At the r²SCAN+U level, MnH2Se2O8 [P21/c] shows an energy offset ΔE to the next same-spin valence band of 0.00 eV.

According to DFT-r2SCAN, As2 Ga1 Ni7 Sb2 [I4/mmm] has a N(E$_F$) of 0.34 per eV per atom.